Simulation summary

Formula  Symmetry  System  Functional  Result
CoRuMoTi3  P4mm  -  PBEsol  density of states within about 0.2 eV of the Fermi level 0.778 states/eV per atom; spin polarisation near the Fermi level -8.51 %; largest spin moment on one atom 0.406 μB
manganese gallium nitride  Pm-3m  sheared by +1.8% between the [110] and [001] axes  MACE-MPA-0 (machine-learned potential)  energy relative to the unstrained cell 0.894 meV/atom; shear stress 1.449 GPa
Eu2SeTe  R-3m  under biaxial strain of -0.8% in the (0001) plane  PBE  strain normal to the (0001) plane 0.634 %
GaInAs2  P3m1  -  PBE+D4  volume 26 Å³/atom